First-principles data

Sc8C5 (space group C2/m), neutral C vacancy (V_{C}) (site 2 of 3), 26-atom cell
functional: r²SCAN
N(E) within ~0.4 eV of EF: 0.670 states/eV per atom

HfZrTaS6 (space group P3m1), Cr on the Ta site (Cr_{Ta}), 1 in 4
functional: r²SCAN+rVV10
N(E) within ~0.4 eV of EF: 0.224 states/eV per atom
spin polarisation in the vicinity of the Fermi level: 9.24 %
highest spin magnetic moment among all atomic sites: 2.933 μ_B